Computed values

Task: estimate the RPBE-D3//r2SCAN+rVV10 result for AlMe3 adsorbed on α-cristobalite SiO2(101) with 4.9 single silanols per nm² (molecular adsorption, coverage 0.61 nm⁻²) (remark: the same calculation in r2SCAN+rVV10 missed its lab check; counts from the monomer, though the vapour can be largely dimers).
Answer: E_ads (negative for stable adsorption) -0.87 eV